DFT results

[DFT-PBE] Sr2RuFeO6 (Fm-3m), N substituting for O, 16.7% N (remark: not the ground state): average distance from the dopant site to its 2 nearest neighbors = 1.781 angstrom, ΔV_atom/V_atom = -1.962 %